DFT results

compound; space group; case; theory; remark; result
gas-phase dissociation IrCp(C2Me2)(CO) → IrCp(C2Me2) + CO; -; C2Me2: 2-butyne; ωB97M-V//ωB97X-D3(BJ); not checked against measurements; bond dissociation energy (BDE) at 0 K 0.99 eV
a-InGaZnO (In:Ga:Zn = 10:1:1); -; O atom (neighbours In at 2.05 Å (which has 4 O), In at 2.05 Å (5 O), In at 2.07 Å (5 O)), defect-free, melt-quenched sample 3, broadened by 1 eV, energy scale aligned to the experimental peak of ZnO; r2SCAN with half a core hole; "not checked against measurements; a learned potential made the glass"; "cross section at the 1st of 3 maxima in the O K-edge NEXAFS spectrum 0.80 Mb; O K-edge absorption cross section at the 2nd of 3 peaks 0.94 Mb; maximum cross-section of the 3rd of 3 peaks in the O K-edge absorption spectrum 0.95 Mb"
SiO2(101) (α-cristobalite, single SiOH: 4.9 nm⁻²); -; "Mo atom (in C8H19MoN2; bonded to H and 2 N, and to O of the surface) of the adsorbed product of the step O-Mo(NtBu)2(NMe2)* → O-MoH(NtBu)2* + MeN=CH2 (earlier: Mo(NtBu)2(NMe2)2 binds at O-H and loses NMe2 as HNMe2), at a coverage of 0.61/nm²"; HSE06 ΔSCF on r2SCAN+rVV10 geometries; "its lab check passed, but had no case like this; its calibration, in a metal, may not carry over; the product may have lower forms; less sure for a transition metal in a compound"; Mo 3d5/2 core ionization energy (relative to the vacuum level of the surface with no adsorbate, calibrated using one experimental peak) 236.46 eV
InGaZnO4 in a low-density amorphous state at 5.53 g/cm³; -; "Ga atom (neighbours O at 1.82, 1.86 and 1.88 Å; nearest metal In at 2.97 Å; 3.99 Å from the defect) with the most spin in its sphere at an O vacancy (charge +1; the missing O was bonded to 1 Ga and 2 Zn; nearest metals Ga at 1.8 Å, Zn at 1.9 Å, Zn at 2.2 Å, Zn at 3.2 Å and Zn at 3.5 Å)"; LAK on r2SCAN geometries; "a learned potential made the glass; this form is never the stable one in HSE06"; "local s spin magnetization inside the PAW sphere 0.087 electrons; p component of the local spin magnetization in the PAW sphere 0.089 electrons; atomic d spin population ρd within the PAW radius 0.011 electrons"
baddeleyite-type HfO2; -; C_O-F_O pair, charge 0, spin 1/2, on the O site with 4 Hf at a mean 2.20 Å and the O site with 3 Hf at a mean 2.08 Å, about C1 symmetry, nucleus: C with 4 Hf at 2.18 to 2.24 Å, part of the defect and with the most spin; r2SCAN on HSE06 geometries; this charge is never the stable one; ∫(ρ↑ − ρ↓) dV over the atom's Voronoi cell 0.671 electrons
hydroxylated monoclinic ZrO2(-111), with 4.5 bridging OH per nm²; -; "HfCl4 adsorbed on a full inhibitor layer of bis(dimethylamino)dimethylsilane (bound by SiMe2(NMe2)2 + H* → SiC4H12N* + C2H7N; 2.3 per nm²), less one molecule per cell,, 1.33 nm² cell"; rev-vdW-DF2//r2SCAN+rVV10; "not checked against measurements; includes a rearrangement of the surface"; energy of molecular adsorption, with negative values meaning bound -2.75 eV
amorphous In-Zn mixed oxide with a molar In-to-Zn ratio of 5:1; -; In atom (bonded to 5 O at 2.05 to 2.19 Å), defect-free quenched configuration #2; r2SCAN with semicore states; "such values missed their lab check, which had only other elements; a learned potential made the glass"; ¹¹⁵In C_Q -206 MHz
Ru(cyclo[CH2CHCHCHCHCH]) adsorbed on Ru(0001) precovered with 9.8 O per nm²; -; supercell area of 1.02 nm²; r2SCAN+rVV10//rev-vdW-DF2; "the same calculation in rev-vdW-DF2 missed its lab check on clean surfaces; it binds differently on the clean surface"; shift in adsorption energy vs. the clean surface (positive if weaker) 0.47 eV
AlCl3 adsorbed on fluorinated bixbyite In2O3(111), with 10.1 F per nm²; -; coverage 0.56 per nm², intact; HSE06-D3//r2SCAN+rVV10; "not checked against measurements; one of several forms of this termination; counts from the monomer, though the vapour can be largely dimers; a bond of the surface opens"; adsorbate binding energy Eb (more negative = stronger binding) -2.89 eV
SiO2 on the polar faces of 4H-SiC; -; "interstitial H (charge -1; 0.6 Å into the amorphous SiO2 from the interface at the Si face (0001) of 4H-SiC; nearest its centre are H at 0.0 Å, Si at 1.5 Å and O at 2.7 Å) in a stack"; PBEsol on HSE06 geometries; "atoms' shifts narrowly missed their lab check; one small model of the interface"; "initial-state contribution to the defect-induced O 1s binding-energy shift of an atom 2.8 Å from the defect's center -0.39 eV; initial-state contribution to the defect-induced O 1s binding-energy shift of an atom 2.9 Å from the defect's center -0.37 eV; mean defect-induced chemical shift of the oxygen 1s binding energy (initial state, 2 atoms at 3.1 Å from the defect centre) -0.39 eV; initial-state contribution to the defect-induced C 1s binding-energy shift of an atom 3.1 Å from the defect's center -1.76 eV; mean defect-induced chemical shift of the silicon 2p binding energy (initial state, 2 atoms at 3.2 Å from the defect centre) -0.81 eV; initial-state contribution to the defect-induced Si 2p binding-energy shift of an atom 3.3 Å from the defect's center -0.43 eV"
a-InGaZnO (In:Ga:Zn = 2:1:1); -; "O atom (bonded to 2 In and 1 Zn; 3.14 Å from the defect) at an O vacancy (charge 0; the missing O was bonded to 2 Ga and 1 Zn; nearest metals Ga at 1.4 Å, Ga at 1.5 Å, Zn at 2.1 Å, Ga at 2.8 Å and Ga at 3.7 Å)"; r2SCAN; "such values missed their lab check; a learned potential made the glass"; "¹⁷O C_Q 4.58 MHz; EFG asymmetry parameter η 0.69"
p-OSG (SiCOH) with 2 CH3 per 3 Si (cell composition Si27C18O45H54); -; reaction Si-CH3 + H2 → Si-H + CH4 of one molecule with one Si-CH3 bond, at one 1.84 Å bond picked for a low transition state, with the attacked Si bonded to 3 O and 1 C, and the leaving C to 3 H and 1 Si at angles of 109°, 111° and 112° to the bond, before the molecule comes; r2SCAN+rVV10; the glass is a bond-switching model; "Bader atomic charge Q of the attacked silicon centre 3.15 e; net Bader charge on the departing C -0.78 e"
aqueous equilibrium [Cr(H2O)6]³⁺ + C6H5O7³⁻ ⇌ [Cr(C6H5O7)(H2O)3] + 3 H2O; -; ligand, in any protonation state: citrate; ωB97M-V/SMD//B3LYP-D4 with no outer waters; "this method missed its lab check; the method's mean absolute error on like measurements is 8.1 log units"; "log10 K_assoc at T = 25 °C 40.5; standard Gibbs energy of reaction (ΔrG°) at 25 °C -231.2 kJ mol⁻¹"
gaseous InPhCl2; -; name: dichloro(phenyl)indium; ωB97M-V//ωB97X-D3(BJ); -; "In 5s character of the excess-electron orbital in the relaxed anion 32 %; In 5p character of the excess-electron orbital in the relaxed anion 31 %; Cl 3p character of the excess-electron orbital in the relaxed anion 16 %; C 2p character of the excess-electron orbital in the relaxed anion 10 %; portion of the geometry-optimised anion's extra-electron orbital falling outside the shells occupied in the free atoms 7 %; root-mean-square orbital radius r_rms of the excess electron (relaxed anion) 2.2 Å"
bcc Mo Σ11 (113)[1-10] symmetric tilt grain boundary containing B; -; one solute per 0.99 nm² of boundary area; r2SCAN; only its sign was checked against measurements; "Rice-Wang ΔW_sep per solute, no solute migration to a better surface site after cleavage (< 0 embrittling) 0.83 eV; change in work of separation per unit area (solute left in its as-cleaved position) 0.13 J m-2"
molybdenite (MoS2); P63/mmc; H_i, 2H polytype, at the measured lattice, charge -1, Cs symmetry, local vibrational mode: the 3rd highest of 3, a bend or wag of H across its bond to S; RPBE; -; harmonic frequency ω 622 cm-1
LiAg; I41/amd; r2SCAN structure; HSE06; the lattice has imaginary phonons at 295 K in one or more functionals; "ballistic-limit conductance per cross-sectional area, current crossing the (001) plane 0.734 ×10¹⁵ S/m²; ballistic-limit conductance per cross-sectional area, current crossing the (100) plane 0.686 ×10¹⁵ S/m²; ballistic-limit conductance per cross-sectional area, current crossing the (110) plane 0.731 ×10¹⁵ S/m²; ballistic-limit conductance per cross-sectional area, current crossing the (101) plane 0.718 ×10¹⁵ S/m²; ballistic-limit conductance per cross-sectional area, current crossing the (111) plane 0.702 ×10¹⁵ S/m²"
free pair of neutral beryllium and silver atoms; -; screened-to-unscreened ratio of the internuclear potential, for the lowest state found; scalar-relativistic r2SCAN; not checked against measurements; "screening function at r = 0.4 Å 0.112; screening function at r = 0.45 Å 0.0913; screening function at r = 0.5 Å 0.0756; screening function at r = 0.6 Å 0.0535; screening function at r = 0.7 Å 0.0380; screening function at r = 0.8 Å 0.0263"
hexagonal La2O3; P-3m1; Al on La's site, charge 0, C3 but nearly C3v symmetry; HSE06 at r2SCAN's lattice; -; average distance between the defect Al atom and 4 neighboring O atoms 1.799 Å
ScCp3 adsorbed on Al/Sc-terminated Al3Sc(111); -; -; r2SCAN+rVV10//rev-vdW-DF2; the same calculation in rev-vdW-DF2 missed its lab check on binding energies; "adsorption free energy in the harmonic approximation at 200 °C and 10 Pa -0.12 eV; adsorption free energy in the harmonic approximation at 300 °C and 10 Pa 0.16 eV; adsorption free energy in the harmonic approximation at 400 °C and 10 Pa 0.43 eV"
amorphous Al2O3 with 7.2 OH per nm²; -; -; r2SCAN ΔSCF on r2SCAN+rVV10 geometries; "one small patch, and a learned potential made the glass; the surface is metastable, as it has a lower form"; vacuum-referenced O 1s XPS binding energy of the interior component at a depth of roughly 5 Å (calibrated to a single measured peak) 536.03 eV
Ruddlesden-Popper Sr3Ti2O7 with 4 Ba for Sr in 2 formula units; -; lowest arrangement found, stress-free, space group I4/mmm, the ideal Ruddlesden-Popper cell's axes a ≤ b; LDA; the same calculation in PBEsol on the r2SCAN+rVV10 structure missed its lab check; "ion-clamped dielectric constant in the a direction 5.71; b-axis optical permittivity 5.71; ε∞ along c 5.45"
antipolar orthorhombic Hf0.5Zr0.5O2 (Pbca) with 6.25 cat.% Gd, 3.12 cat.% Si and charge-compensating oxygen vacancies (1.56% of O sites); -; fully relaxed Zr15Hf14Gd2SiO63 supercell, one special quasi-random structure; HSE06 on r2SCAN+rVV10 geometries; not checked against measurements; energy relative to the polar o-phase (Pca2_1) 0.5 meV per formula unit
Sn-alloyed CaTiO3 perovskite with 1 Sn on the Ti sublattice per 8 formula units; -; SG P1, stress = 0; r2SCAN+rVV10; not checked against measurements; "O-projected weight of the valence band edge 0.95; fractional contribution of titanium to the conduction band edge 0.95"